Task: estimate the r2SCAN ΔSCF on r2SCAN+rVV10 geometries result for a surface Zr atom (bonded to 6 O, and to C of the adsorbate; 1.6 Å below the adsorbate-free surface's top heavy atom) beside intact adsorbed Pt(MeCp)Me3 on monoclinic ZrO₂(1̄11) hydroxylated to 4.5 bridged OH groups/nm² (coverage 0.75 per nm²) (remark: its lab check passed, but had no case like this; its calibration, in a metal, may not carry over; less sure for a transition metal in a compound).
Answer: Zr 3d5/2 binding energy (referenced to the vacuum level of the adsorbate-free surface, calibrated to one measured line) 185.81 eV

Q: What does r²SCAN give for cubic AlMo₃ [No. 223] (Cr3Si-type structure, in tension along [100], other stresses relaxed) (remark: past the first instability in r2SCAN)?
A: The deformation energy ΔE at 20% strain in tension is 464.7 meV per atom, the deformation energy ΔE at 22.5% strain in tension is 552.9 meV per atom, the deformation energy ΔE at 25% strain in tension is 641.8 meV per atom, the deformation energy ΔE at 27.5% strain in tension is 730.8 meV per atom, the deformation energy ΔE at 30% strain in tension is 819.2 meV per atom and the deformation energy ΔE at 32.5% strain in tension is 906.3 meV per atom.

Task: estimate the binary-encounter-Bethe (BEB) theory on G0W0 levels//ωB97X-D3(BJ) result for gaseous TiClBr2 (name: dibromochlorotitanium) (remark: not checked against measurements).
Answer: k_ion (Maxwellian electrons, k_BT = 2 eV) 3.8e-16 m³/s, k_ion (Maxwellian electrons, k_BT = 3 eV) 3.5e-15 m³/s, k_ion (Maxwellian electrons, k_BT = 5 eV) 2.3e-14 m³/s and k_ion (Maxwellian electrons, k_BT = 10 eV) 1.2e-13 m³/s

Q: What does HSE06 ΔSCF on r2SCAN+rVV10 geometries give for an O atom (bonded to S, and to Hf of the surface) of intact adsorbed SOCl2 on amorphous HfO₂ bearing 6.7 OH groups per square nanometer (coverage 0.84 per nm²) (remark: not checked against measurements; one small patch, and a learned potential made the glass; at best metastable, as a reacted form is lower)?
A: The ΔBE(O 1s) vs. O bonded to S in SOCl₂(g) is -1.51 eV.

Task: estimate the rev-vdW-DF2 result for the reaction Ir(CH2CHCHCH)* → Ir* + CH2CHCHCH* on Ir(100) (remark: this method puts whole depositions too far uphill).
Answer: reaction energy with each species adsorbed separately -0.21 eV

Q: What does HSE06 give for interstitial N₂ in a-InGaZnO₄ (remark: a learned potential made the glass; not checked against measurements; a lower hop is often missed; one hop doesn't show how mobile it is)?
A: The scatter (one standard deviation) among sites beside voids of the barrier for the easiest single jump of N₂ to another position in charge state 0 is 0.90 eV.

Q: What does r2SCAN with HSE06 band edges give for interstitial Co in Al7BN8 [Cm] (an ordered alloy) (remark: a lower state may be missing; such peaks were too low in GaN)?
A: The peak photon energy emitted if hole capture by the 0 charge state is radiative is 1.79 eV.

Task: estimate the r²SCAN result for a Ga vacancy near the interface of SiO2 on GaN(1-100) (6.2 Å into the GaN from interface 2, at a site bonded to 4 N, Fermi level at the VBM of GaN, against α-Ga) (remark: one site in one model; the defect moves or rebonds away from this site; not checked against measurements).
Answer: formation energy (q = +3) 7.22 eV and formation energy (q = +2) 7.27 eV